Calculated properties

compound, symmetry, case, functional, result
BAs, F-43m, on the lattice of BP, r2SCAN, ⟨dNN⟩ 1.964 angstrom; mean bond length between the As site and its 4 nearest neighbours 1.964 angstrom
BaIn2Te4, -, "sheet, on the lattice of BaBi2Te4", r2SCAN, ⟨dNN⟩ 3.111 angstrom; vertical height h between the lowest and highest atoms 11.00 angstrom; mean bond length between the In site and its 6 nearest neighbours 3.102 angstrom